Computed values

At the PBEsol level, a triangular cluster of 10 Co adatoms on the (0001) surface of hexagonal Co (cobalt) (P6_3/mmc) (unreconstructed, monolayer-high, unfaulted stacking, 6×6 supercell, A-type step edges (square microfacets)) shows a work function of 4.56 eV.